Simulation summary

- Fe10Si2Zr [C2/m], tin at the silicon position (SnSi), 1-in-4 replacement: DFT (PBEsol) average DOS within approximately ±0.4 eV of the Fermi level 0.953 states/eV per atom, near-EF spin polarization -12.38 %, M_tot per cell 37.7 μ_B, largest atomic spin magnetic moment 2.279 μ_B
- Ag6Sn5 [C2/c], neutral silver self-interstitial (Ag_i), Sn-rich case, periodic cell with 44 atoms: DFT (r2SCAN) ΔEf -0.17 eV